Computed values

compound, system, functional, remark, result
amorphous SiO2 with 4.1 OH/nm², "reaction C8H11O3Si* + H* → C8H12O3Si at a full inhibitor layer of trimethoxy(phenyl)silane (bound by SiPh(OMe)3 + H* → SiC8H11O2* + CH4O; 2.1 per nm²), 1.45 nm² supercell", r2SCAN+rVV10, this method missed its lab check on layers' densities and losses; one patch of a glass that a learned potential made; the reference surface relaxed to a lower form; the slab has a lower form, energy barrier to reaction 1.75 eV; ΔE_rxn to the adsorbed products 1.74 eV; ΔEr (gaseous product desorbed) 2.90 eV; reaction energy for desorption of the gaseous product 1.17 eV
Cl/Si(100)-(2×1) with Cl-Si-Si-Cl dimers, "etch step (*Si)2(*SiCl)SiCl + H2O(g) → (*Si)2(*SiCl)Si(OH) + HCl(g) (H2O replacing Cl), 1.18 nm² surface cell", HSE06-D3(BJ)//r2SCAN+rVV10 with a ωB97M-V cluster correction, r2SCAN+rVV10 missed its lab check on barriers, "E(TS) − E(adsorbed reactants) 0.84 eV; ΔETS vs. isolated reactants 0.51 eV; transition-state energy relative to the adsorbed products 0.30 eV; effective activation energy Ea,eff (largest rise from any state to any subsequent state, desorption included) 0.84 eV"